{"compound": "CsTbCdTe3", "space_group": "Cmcm", "lab value": "density = 5.883 g/cm³ (orthorhombic, calculated from X-ray cell)", "method": "r2SCAN+rVV10", "density [g/cm³]": 5.89, "energy relative to competing phases [meV/atom]": -22}
{"compound": "BaIn2Se4", "space_group": "Fddd", "method": "DFT-HSE06", "V/N [A^3/atom]": 32.1}
{"compound": "TbAg4Cd", "space_group": "F-43m", "system": "(111) surface plane", "method": "DFT-r2SCAN", "specific surface energy [J/m2]": 1.07}
{"compound": "NiRhAs6", "space_group": "C2/m", "method": "DFT-r2SCAN", "V/N [A^3/atom]": 18.7}